Simulation summary

## Al₃As₇Ga₂In₂ (space group #160)
HSE06 hybrid DFT results
onset energy of strong light absorption (abs. coeff. 10/μm): 2.558 eV
reflectance at 589 nm: 32.73 %
refractive index n (λ = 589 nm): 3.662
absorption index k at 589 nm: 0.204
refractive index n (λ = 193 nm): 1.719
absorption index k at 193 nm: 2.929